Calculated properties

| Compound | Case | Functional | Remark | Acid ionization constant (pK_a) at 25 °C | Standard molar Gibbs energy of reaction at 25 °C [kJ mol⁻¹] |
|---|---|---|---|---|---|
| the aqueous equilibrium [MoO2Cl2(OH)(H2O)]⁻ ⇌ [MoO3Cl2(H2O)]²⁻ + H⁺ | - | ωB97M-V/SMD//B3LYP-D4 with 12 explicit outer waters | this method missed its lab check; the method's mean absolute error on like measurements is 1.6 log units | 1.2 | 7.0 |
| aqueous-phase deprotonation step [Co(C₄H₄O₆)(H₂O)₃] → [Co(C₄H₃O₆)(H₂O)₃]⁻ + H⁺ | ligand, in any protonation state: L-tartrate | ωB97M-V/SMD//B3LYP-D4 with 12 explicit outer waters | this method missed its lab check; the method's mean absolute error on like measurements is 1.6 log units | 7.8 | 44.5 |